Computed values

## TiNiSi2 (space group #123), -3% isotropic strain within the (001) plane
DFT-PBEsol results
out-of-plane strain normal to (001): 2.503 %

## Cs2RbTaO8 (space group #121), +3% isotropic strain within the (001) plane
DFT (LDA) results
out-of-plane strain normal to (001): -1.760 %

## BaCrO2 (space group #123), -2% isotropic strain within the (001) plane
DFT-PBE results
out-of-plane strain normal to (001): 1.907 %

## ZnIn2Se4 (space group I-4), +1% biaxial strain in the (001) plane
DFT-PBEsol results
out-of-plane strain normal to (001): -1.035 %

## MnZnTe2 (space group P-4m2), +0.75% biaxial strain in the (001) plane
DFT-PBEsol results
out-of-plane strain normal to (001): -0.944 %

## ordered Mg0.5Zn0.5O (space group #115), -2% isotropic strain within the (001) plane
DFT (LDA) results
out-of-plane strain normal to (001): 3.152 %

## K2TaNbO6 (space group P4/mmm), +2% biaxial strain in the (001) plane
DFT-PBEsol results
out-of-plane strain normal to (001): -0.662 %

## In4GaPAs4 (space group I4mm), +2.25% biaxial strain in the (001) plane
DFT-PBE results
out-of-plane strain normal to (001): -1.100 %

## CdMg4O5 (space group I-4m2), -1.6% biaxial strain in the (001) plane
DFT-PBEsol results
out-of-plane strain normal to (001): 2.423 %

## Ga2AlAs2Sb (space group I-4m2), +1% biaxial strain in the (001) plane
DFT-PBE results
out-of-plane strain normal to (001): -0.925 %

## HfZrTiGeO8 (space group #82), +2% isotropic strain within the (001) plane
DFT-PBE results
out-of-plane strain normal to (001): -1.552 %

## ordered Sn0.2Si0.3Ge0.5 (space group #119), +1.2% isotropic strain within the (001) plane
DFT-PBEsol results
out-of-plane strain normal to (001): -1.014 %